DFT results

Formula; Space group; Functional; Result
ZnCuTeI; R3m; r²SCAN+rVV10; net moment 0.0 μB per atom
Pt5FeI12; I-4m2; DFT-HSE06; computed least direct gap 0.97 eV